{"formula": "Zr₂Sn₂C", "sg": "P3̄m1", "xc": "DFT-r2SCAN", "net magnetization [μB per atom]": 0.00}
{"formula": "Ni₂Zn₃Si", "sg": "Fd3̄m", "case": "H in an interstitial position", "xc": "DFT-r2SCAN", "binding energy of a single interstitial H atom [eV]": -0.57, "ΔV_rel(H_i) [Å3]": 4.5, "change in the cell's net magnetic moment due to a single hydrogen interstitial [μB]": 0.00}
{"formula": "CuV₂O₅", "sg": "P1", "xc": "DFT-r2SCAN", "net magnetization [μB per atom]": 0.00}
{"formula": "LaMgAlSiN₄", "sg": "P3₁", "xc": "DFT-r2SCAN", "calculated direct gap E_g^dir [eV]": 3.01, "calculated band gap including spin-orbit coupling [eV]": 2.96}